## Hf2B3 (Cmcm), interstitial Be
DFT (r2SCAN) results
net spin moment change of the simulation cell after inserting one beryllium atom: 0.00 Bohr magnetons

## γ-Ni₃₁Si₁₂, Be interstitial (Beᵢ)
DFT (PBEsol) results
net spin moment change of the simulation cell after inserting one beryllium atom: 0.00 Bohr magnetons

## NiBaGe (Pnma, no. 62), Be interstitial (Beᵢ)
DFT (r2SCAN) results
net spin moment change of the simulation cell after inserting one beryllium atom: 0.00 Bohr magnetons

## TaHfN (P4/nmm, no. 129), Be interstitial (Beᵢ)
DFT (r2SCAN) results
net spin moment change of the simulation cell after inserting one beryllium atom: 0.00 Bohr magnetons